Simulation summary

## an O vacancy with added S near the interface of amorphous SiO2 on amorphous InGaZnO4 (model 2), 1.7 Å into the amorphous SiO2 from interface 1
HISS results
remark: one site in one model; the same calculation in HSE06 missed its lab check
Et − Ev (+2/0), a-InGaZnO4: 1.89 eV

## V_O–H complex near the a-Al2O3/a-InGaZnO4 interface, 0.2 Å into the a-InGaZnO4 from interface 1
HISS results
remark: one site in one model; one charge is only metastable; the passivant doesn't stay bonded at the defect; its depth differs with its charge; the same calculation in HSE06 missed its lab check
Et − Ev (+3/+2), a-InGaZnO4: 4.68 eV